First-principles data

Formula & Symmetry & Theory & Result \\
\hline
KS2AtO8 & C2/m & r2SCAN & average atomic basin volume of potassium from Bader analysis 19.8 Å³; average atomic basin volume of sulfur from Bader analysis 3.7 Å³; average atomic basin volume of astatine from Bader analysis 28.2 Å³; average atomic basin volume of oxygen from Bader analysis 17.0 Å³ \\
Sn₄Pt₃PdLa₂ & No. 115 & r2SCAN & average atomic basin volume of lanthanum from Bader analysis 23.1 Å³; average atomic basin volume of palladium from Bader analysis 21.4 Å³; average atomic basin volume of platinum from Bader analysis 26.2 Å³; average atomic basin volume of tin from Bader analysis 20.3 Å³ \\
NiCs₂P₂ & No. 63 & r2SCAN+rVV10 & average atomic basin volume of cesium from Bader analysis 36.2 Å³; average atomic basin volume of nickel from Bader analysis 14.9 Å³; average atomic basin volume of phosphorus from Bader analysis 29.1 Å³ \\
Na₂Rb₂GeS₄ & No. 15 & r2SCAN+rVV10 & average atomic basin volume of rubidium from Bader analysis 29.7 Å³; average atomic basin volume of sodium from Bader analysis 10.3 Å³; average atomic basin volume of germanium from Bader analysis 12.9 Å³; average atomic basin volume of sulfur from Bader analysis 38.4 Å³ \\
AcHI & R-3m & r2SCAN+rVV10 & average atomic basin volume of actinium from Bader analysis 30.1 Å³; average atomic basin volume of hydrogen from Bader analysis 11.1 Å³; average atomic basin volume of iodine from Bader analysis 48.3 Å³ \\
C₁₂H₁₀N₂O₅ & No. 2 & r2SCAN+rVV10 & average atomic basin volume of carbon from Bader analysis 9.7 Å³; average atomic basin volume of hydrogen from Bader analysis 4.9 Å³; average atomic basin volume of oxygen from Bader analysis 16.8 Å³; average atomic basin volume of nitrogen from Bader analysis 10.0 Å³ \\
BaRbAsS₄ & No. 11 & r2SCAN+rVV10 & average atomic basin volume of rubidium from Bader analysis 28.8 Å³; average atomic basin volume of barium from Bader analysis 26.4 Å³; average atomic basin volume of arsenic from Bader analysis 13.9 Å³; average atomic basin volume of sulfur from Bader analysis 33.4 Å³ \\
BiS₂ & No. 4 & r2SCAN+rVV10 & average atomic basin volume of bismuth from Bader analysis 22.0 Å³; average atomic basin volume of sulfur from Bader analysis 25.0 Å³ \\
TaCoSr₂O₆ & No. 225 & r2SCAN+U & average atomic basin volume of strontium from Bader analysis 15.2 Å³; average atomic basin volume of cobalt from Bader analysis 7.0 Å³; average atomic basin volume of tantalum from Bader analysis 8.7 Å³; average atomic basin volume of oxygen from Bader analysis 11.9 Å³ \\
SnRhAuSe₃ & No. 63 & r2SCAN & average atomic basin volume of gold from Bader analysis 27.1 Å³; average atomic basin volume of rhodium from Bader analysis 16.0 Å³; average atomic basin volume of tin from Bader analysis 20.7 Å³; average atomic basin volume of selenium from Bader analysis 24.7 Å³ \\
LaSr₄Se₅ & No. 139 & r2SCAN+rVV10 & average atomic basin volume of strontium from Bader analysis 19.3 Å³; average atomic basin volume of lanthanum from Bader analysis 24.3 Å³; average atomic basin volume of selenium from Bader analysis 39.2 Å³ \\
Al₅PdRhCa & No. 44 & r2SCAN & average atomic basin volume of calcium from Bader analysis 14.5 Å³; average atomic basin volume of rhodium from Bader analysis 36.4 Å³; average atomic basin volume of palladium from Bader analysis 34.4 Å³; average atomic basin volume of aluminum from Bader analysis 11.8 Å³ \\
DyCoGa & Pnma & r2SCAN & average atomic basin volume of dysprosium from Bader analysis 17.1 Å³; average atomic basin volume of cobalt from Bader analysis 17.2 Å³; average atomic basin volume of gallium from Bader analysis 19.4 Å³ \\
Mg₂₃La₆S & No. 225 & r2SCAN & average atomic basin volume of lanthanum from Bader analysis 29.3 Å³; average atomic basin volume of magnesium from Bader analysis 24.9 Å³; average atomic basin volume of sulfur from Bader analysis 27.7 Å³ \\
Ra3USe7 & Imm2 & r2SCAN+rVV10 & average atomic basin volume of radium from Bader analysis 31.1 Å³; average atomic basin volume of uranium from Bader analysis 20.4 Å³; average atomic basin volume of selenium from Bader analysis 34.6 Å³ \\
Cu₂BiLiO₄ & No. 129 & r2SCAN+U & average atomic basin volume of lithium from Bader analysis 3.0 Å³; average atomic basin volume of bismuth from Bader analysis 21.0 Å³; average atomic basin volume of copper from Bader analysis 11.4 Å³; average atomic basin volume of oxygen from Bader analysis 13.4 Å³ \\
GaNb₂Ta & No. 123 & r2SCAN & average atomic basin volume of tantalum from Bader analysis 18.3 Å³; average atomic basin volume of niobium from Bader analysis 16.6 Å³; average atomic basin volume of gallium from Bader analysis 17.2 Å³ \\
Ga₆Rh₅ & No. 71 & r2SCAN & average atomic basin volume of rhodium from Bader analysis 16.9 Å³; average atomic basin volume of gallium from Bader analysis 12.2 Å³ \\
Pd₂NiTi₃ & No. 65 & r2SCAN & average atomic basin volume of titanium from Bader analysis 10.7 Å³; average atomic basin volume of nickel from Bader analysis 16.6 Å³; average atomic basin volume of palladium from Bader analysis 19.9 Å³ \\
CoCdPbO₄ & No. 74 & r2SCAN+U & average atomic basin volume of lead from Bader analysis 13.9 Å³; average atomic basin volume of cadmium from Bader analysis 17.6 Å³; average atomic basin volume of cobalt from Bader analysis 9.5 Å³; average atomic basin volume of oxygen from Bader analysis 13.4 Å³ \\
PtSc₃Si₃ & No. 12 & r2SCAN & average atomic basin volume of scandium from Bader analysis 11.5 Å³; average atomic basin volume of platinum from Bader analysis 24.5 Å³; average atomic basin volume of silicon from Bader analysis 21.3 Å³ \\
Ga₃Rh₂NiSc₃ & No. 189 & r2SCAN & average atomic basin volume of scandium from Bader analysis 10.6 Å³; average atomic basin volume of nickel from Bader analysis 15.9 Å³; average atomic basin volume of rhodium from Bader analysis 23.2 Å³; average atomic basin volume of gallium from Bader analysis 17.1 Å³ \\
Mn₂ZrBC & No. 63 & r2SCAN & average atomic basin volume of zirconium from Bader analysis 12.0 Å³; average atomic basin volume of manganese from Bader analysis 10.3 Å³; average atomic basin volume of boron from Bader analysis 11.1 Å³; average atomic basin volume of carbon from Bader analysis 11.9 Å³ \\
Na₂Er₂O₇B₂ & No. 14 & r2SCAN & average atomic basin volume of sodium from Bader analysis 8.3 Å³; average atomic basin volume of erbium from Bader analysis 12.1 Å³; average atomic basin volume of boron from Bader analysis 1.6 Å³; average atomic basin volume of oxygen from Bader analysis 14.4 Å³ \\
Zn₂NiSr₂ & No. 12 & r2SCAN & average atomic basin volume of strontium from Bader analysis 22.0 Å³; average atomic basin volume of nickel from Bader analysis 25.1 Å³; average atomic basin volume of zinc from Bader analysis 29.8 Å³ \\
Al₂Fe₃V₃ & No. 160 & r2SCAN & average atomic basin volume of vanadium from Bader analysis 10.8 Å³; average atomic basin volume of iron from Bader analysis 16.8 Å³; average atomic basin volume of aluminum from Bader analysis 6.8 Å³ \\
Al₂ZnIr₂NiHf₃ & No. 38 & r2SCAN & average atomic basin volume of hafnium from Bader analysis 13.3 Å³; average atomic basin volume of nickel from Bader analysis 21.8 Å³; average atomic basin volume of iridium from Bader analysis 26.7 Å³; average atomic basin volume of zinc from Bader analysis 14.7 Å³; average atomic basin volume of aluminum from Bader analysis 8.6 Å³ \\
Tl₂KRbBr₄ & No. 10 & r2SCAN+rVV10 & average atomic basin volume of rubidium from Bader analysis 28.4 Å³; average atomic basin volume of potassium from Bader analysis 22.4 Å³; average atomic basin volume of thallium from Bader analysis 33.7 Å³; average atomic basin volume of bromine from Bader analysis 44.0 Å³ \\
ZnAcAsO & No. 129 & r2SCAN & average atomic basin volume of actinium from Bader analysis 23.1 Å³; average atomic basin volume of zinc from Bader analysis 14.7 Å³; average atomic basin volume of arsenic from Bader analysis 29.6 Å³; average atomic basin volume of oxygen from Bader analysis 14.2 Å³ \\
C₄H₁₄CaN₂O₇ & No. 2 & r2SCAN+rVV10 & average atomic basin volume of calcium from Bader analysis 11.9 Å³; average atomic basin volume of carbon from Bader analysis 6.3 Å³; average atomic basin volume of oxygen from Bader analysis 16.9 Å³; average atomic basin volume of nitrogen from Bader analysis 13.8 Å³; average atomic basin volume of hydrogen from Bader analysis 3.8 Å³ \\
C₂₂H₁₂Br₄FeO₂S₁₆ & No. 1 & r2SCAN+rVV10 & average atomic basin volume of iron from Bader analysis 12.4 Å³; average atomic basin volume of hydrogen from Bader analysis 6.0 Å³; average atomic basin volume of carbon from Bader analysis 9.7 Å³; average atomic basin volume of oxygen from Bader analysis 17.3 Å³; average atomic basin volume of sulfur from Bader analysis 24.3 Å³; average atomic basin volume of bromine from Bader analysis 40.3 Å³ \\
Sc₂Ba₂Sb₂P & No. 139 & r2SCAN+rVV10 & average atomic basin volume of barium from Bader analysis 31.7 Å³; average atomic basin volume of scandium from Bader analysis 12.3 Å³; average atomic basin volume of antimony from Bader analysis 50.5 Å³; average atomic basin volume of phosphorus from Bader analysis 27.6 Å³ \\